First-principles data

HfO₂ on In₂O₃ (both amorphous), In atom (bonded to 6 O at 2.06 to 2.37 Å; 7.0 Å into the amorphous In2O3 from the interface) in a stack / r2SCAN ΔSCF on HSE06 geometries (remark: atoms' shifts narrowly missed their lab check; one small model of the interface) / In 3d binding energy shift relative to the average inside the amorphous In₂O₃: 0.04 eV
clean Rh(111) surface, Si atom (bonded to 4 Cl) of intact adsorbed SiCl4, coverage 1.01 per nm² / r2SCAN ΔSCF on r2SCAN+rVV10 geometries (remark: not checked against measurements; at best metastable, as a reacted form is lower) / Si 2p3/2 chemical shift from silicon bonded to 4 Cl in the free SiCl₄ molecule, vacuum-referenced by adding the adsorbate-free surface's work function: -1.58 eV / initial-state (IS) shift of the Si 2p3/2 core-electron binding energy from that of Si attached to 4 Cl in gaseous SiCl₄, corrected by adding the adsorbate-free surface's work function: 1.11 eV / core-hole screening part of ΔEB(Si 2p3/2) relative to Si coordinated by 4 Cl in SiCl₄(g), with the adsorbate-free work function Φ added: -2.69 eV